Computed values

Hf1 O6 Sr2 Ti1 (P4/mmm, no. 123), +3% uniaxial deformation along [100]; CHGNet 0.3.0+D3(BJ) (machine-learned potential); energy relative to the unstrained cell 7.408 meV/atom; uniaxial stress, positive in tension 6.060 GPa